crystal & space group & theory & formation energy [eV atom⁻¹] \\
\hline
Zn2TiSe4 & I-42m & MS1 & -0.74 \\
LuY5Bi6 & C2/m & DFT (r2SCAN) & -1.11 \\
CaAgSb & P-6m2 & DFT (r2SCAN) & -0.76 \\
PbMnWO6 & P312 & DFT (PBEsol) & -1.88 \\